Within PET-OMAD-S (machine-learned potential), a neutral La vacancy in La2Ag3Cu2 (space group C2/m) (28-atom cell, from the pure elements) is found to have an E<sub>f</sub> of 2.53 eV.

A neutral Sb vacancy (V<sub>Sb</sub>) (4-fold site) in MgLa<sub>2</sub>Ni<sub>4</sub>Sb<sub>3</sub> (space group P-4m2) (30-atom cell, from the pure elements) was studied in r2SCAN+rVV10, where its E<sub>f</sub> equals 4.34 eV.

A neutral Te vacancy (V<sub>Te</sub>) (site 4 of 6) in MgCd<sub>2</sub>Zn<sub>3</sub>Te<sub>6</sub> (space group Pmm2) (24-atom cell, from the pure elements) was studied in r2SCAN+D3(BJ)-ATM, where its E<sub>f</sub> equals 3.39 eV.

Within GGA-PBEsol, a neutral W vacancy (next to 6 Al, 4 Pt and 2 W) in WPtAl (space group I-4m2) (24-atom cell, from the pure elements) is found to have an E<sub>f</sub> of 1.24 eV.

Within GGA-PBEsol, a neutral interstitial N atom (N<sub>i</sub>) in Ca<sub>3</sub>Pd<sub>2</sub> (space group P4/mbm) (30-atom cell, Pd-rich) is found to have an E<sub>f</sub> of -1.31 eV.

Neutral Y on the Bi site (Y<sub>Bi</sub>) in YAuBi<sub>2</sub> (space group P4/mmm) (32-atom cell, from the pure elements) was studied in vdW-DF-cx (remark: doubtful: it includes the strain energy of another functional's geometry), where its E<sub>f</sub> equals -1.39 eV.

Within r²SCAN, a neutral N interstitial in Al2NP (space group Pmn21) (32-atom cell, from the pure elements) is found to have an E<sub>f</sub> of 0.67 eV.

Within HSE, a neutral Se vacancy (V<sub>Se</sub>) (site 1 of 5) in Pb<sub>7</sub>SSe<sub>5</sub>Te (space group Cm) (42-atom cell, from the pure elements) (remark: doubtful: it includes the strain energy of another functional's geometry) is found to have an E<sub>f</sub> of 2.45 eV.

Within vdW-DF-cx, a neutral Ca self-interstitial (Ca<sub>i</sub>) in CaBiBS<sub>4</sub> (space group P-1) (28-atom cell, from the pure elements) is found to have an E<sub>f</sub> of -2.11 eV.

Within MACE-MPA-0 (machine-learned potential), a neutral Te vacancy in CoGeTe (space group Pbca) (24-atom cell, from the pure elements) is found to have an E<sub>f</sub> of 2.18 eV.

Within r2SCAN+D3(BJ), neutral S on the Sn site (S<sub>Sn</sub>) (site 3 of 3) in Sn<sub>3</sub>GeSSe<sub>7</sub> (space group P3m1) (48-atom cell, from the pure elements) is found to have an E<sub>f</sub> of 2.50 eV.

A neutral Pd vacancy (V<sub>Pd</sub>) (site 1 of 4) in Pd<sub>9</sub>Al<sub>2</sub>Bi (space group P4/mmm) (48-atom cell, from the pure elements) was studied in r²SCAN, where its E<sub>f</sub> equals 0.66 eV.

Within PET-MAD-S 1.6+D3(BJ) (machine-learned potential), neutral In on the Ga site (In<sub>Ga</sub>) (site 2 of 2) in InGa<sub>2</sub>Al<sub>3</sub>Sb<sub>6</sub> (space group Cm) (36-atom cell, from the pure elements) is found to have an E<sub>f</sub> of 0.10 eV.

Within HSE, a neutral Pd vacancy in SrPd2Au4 (space group I4/mmm) (28-atom cell, from the pure elements) (remark: doubtful: it includes the strain energy of another functional's geometry) is found to have an E<sub>f</sub> of 1.44 eV.

Neutral S on the Se site (S<sub>Se</sub>) in Y<sub>8</sub>CSe<sub>3</sub>S<sub>4</sub> (space group R-3m) (32-atom cell, from the pure elements) was studied in r²SCAN, where its E<sub>f</sub> equals -0.57 eV.

Within r2SCAN+rVV10, a neutral B vacancy in Ba2SrPt7B2 (space group C2/m) (36-atom cell, from the pure elements) (remark: doubtful: it includes the strain energy of another functional's geometry) is found to have an E<sub>f</sub> of 1.36 eV.

A neutral Bi vacancy (V<sub>Bi</sub>) (next to 6 Cu) in AuCu<sub>5</sub>Sn<sub>4</sub>Bi<sub>2</sub> (space group P3m1) (36-atom cell, from the pure elements) was studied in r²SCAN, where its E<sub>f</sub> equals 1.38 eV.

A neutral F vacancy (V<sub>F</sub>) in Rb<sub>2</sub>OsO<sub>2</sub>F<sub>4</sub> (space group C2/m) (36-atom cell, from the pure elements) was studied in SevenNet-0 (machine-learned potential), where its E<sub>f</sub> equals 2.89 eV.

A neutral P vacancy (V<sub>P</sub>) (site 1 of 4) in InAl<sub>2</sub>P<sub>3</sub> (space group R3) (48-atom cell, from the pure elements) was studied in r2SCAN+D3(BJ)-ATM, where its E<sub>f</sub> equals 5.31 eV.

A neutral O self-interstitial (O<sub>i</sub>) in Mg<sub>3</sub>Zn<sub>4</sub>O<sub>7</sub> (space group C2) (28-atom cell, from the pure elements) was studied in GGA-PBEsol, where its E<sub>f</sub> equals 1.49 eV.

A neutral Ta vacancy in Fr2TlTaO4 (space group Imm2) (32-atom cell, from the pure elements) was studied in HSE (remark: doubtful: it includes the strain energy of another functional's geometry), where its E<sub>f</sub> equals 16.96 eV.

Within PET-MAD-S 1.6 (machine-learned potential), a neutral Rh vacancy (V<sub>Rh</sub>) (site 1 of 3) in Sr<sub>2</sub>Rh<sub>4</sub>AgSn<sub>3</sub> (space group P-4m2) (30-atom cell, from the pure elements) is found to have an E<sub>f</sub> of 0.85 eV.

Within SevenNet-l3i5 (machine-learned potential), a neutral interstitial H atom (H<sub>i</sub>) in Mg<sub>2</sub>Y<sub>3</sub>CrS<sub>8</sub> (space group R-3m) (28-atom cell, from the pure elements) is found to have an E<sub>f</sub> of 0.55 eV.

Within r2SCAN+rVV10, a neutral Zr vacancy (V<sub>Zr</sub>) in ZrMoS<sub>2</sub>Te<sub>2</sub> (space group P3m1) (24-atom cell, from the pure elements) is found to have an E<sub>f</sub> of 4.07 eV.